{"formula": "o-SiP2", "sg": "Pbam, no. 55", "xc": "Kwant, on bands from HSE06 with spin-orbit coupling", "peak tunnelling current density under forward bias [log₁₀ of A/cm²]": -1.99, "tunneling resistance-area product (RA) at zero bias [log₁₀ of Ω cm²]": -0.3, "tunnelling current density under 0.3 V reverse bias [log₁₀ of A/cm²]": 2.4}
{"formula": "chalcopyrite MgSnAs2", "xc": "Kwant, on bands from HSE06 with spin-orbit coupling", "peak tunnelling current density under forward bias [log₁₀ of A/cm²]": 4.8, "tunneling resistance-area product (RA) at zero bias [log₁₀ of Ω cm²]": -6.1, "tunnelling current density under 0.3 V reverse bias [log₁₀ of A/cm²]": 6}